Simulation summary

Y2MgF8 in C2/m, holes
functional: r²SCAN + SOC
remark: The holes are so heavy that they may hop rather than move in bands, which the calculation assumes
highest power factor over relaxation time (300 K): 14 ×10¹⁰ W/(m K² s)
highest power factor over relaxation time (600 K): 16 ×10¹⁰ W/(m K² s)
highest power factor over relaxation time (900 K): 17 ×10¹⁰ W/(m K² s)